DFT results

monoclinic Ga2MgSe2Te2 (space group C2), +2% biaxial strain parallel to (100), zero out-of-plane strain
functional: vdW-DF-cx
calculated band gap: 1.3 eV

cubic intermetallic Hf2MnRu (space group Fm-3m), at the lattice parameters of Ta2MnRu
functional: r2SCAN
average DOS within approximately ±0.2 eV of the Fermi level: 0.646 states/eV per atom
⟨v_F⟩: 4.642 10⁵ m/s
largest atomic spin magnetic moment: 0.372 μ_B

trigonal intermetallic Rh3PdGa2 (space group P-3m1)
functional: PET-OMat-S (machine-learned potential)
remark: without LO-TO splitting
highest Γ-point phonon frequency: 234 1/cm

Ti3Fe2Zn (space group P4/mmm)
functional: LDA
average DOS within approximately ±0.2 eV of the Fermi level: 0.526 states/eV per atom